Calculated properties

We ran DFT-PBEsol on Ag2 Rh1 Ti1 (No. 139) (at 1.5 GPa) and found that its min. optical phonon freq. at Γ (imag. as negative) is 84.95 1/cm.
When Ge1 Sn1 (No. 53) (+2% uniaxial strain along [010]) is calculated with DFT (r2SCAN), the min. optical phonon freq. at Γ (imag. as negative) is 39.34 1/cm.
When Li2MgI4 (Cmmm) is calculated with r2SCAN+D3(BJ), the min. optical phonon freq. at Γ (imag. as negative) is 53.84 1/cm, the mean high-frequency relative permittivity is 3.893 and the n_avg (long-wavelength limit, mean over directions) is 1.973.
When ferroelectric LiTaO3 (+3% uniaxial strain along [0001], other dimensions held) is calculated with DFT (r2SCAN), the min. optical phonon freq. at Γ (imag. as negative) is 144.0 1/cm.